## CoCu [C2/m], +0.8% uniaxial strain along [100]
DFT (PBE) results
net spin moment: 0.8 μB per atom

## Ga3AlPAs3 [No. 38], uniaxial ε_[010] = +1.6%, ε_⊥ = 0
DFT-LDA results
m_h* (harmonic average over directions): 0.134 m_0
strain energy: 2.551 meV/atom
σ_uniaxial (tensile > 0): 2.307 GPa